Nb6CN2 in P-31c
functional: PBEsol
volume: 13.3 Å³ per atom

MgAl2N2 in R-3m
functional: PBE
hole mass (harmonic mean over directions): 0.726 m_e